Computed values

According to LAK on r2SCAN geometries, an O atom (bonded to 3 In and 1 Ga at 2.04 to 2.38 Å) in InGaZnO4 in the amorphous state (pristine, quenched model 5) (remark: such values missed their lab check; a learned potential made the glass) has a C_Q(¹⁷O) of -1.13 MHz.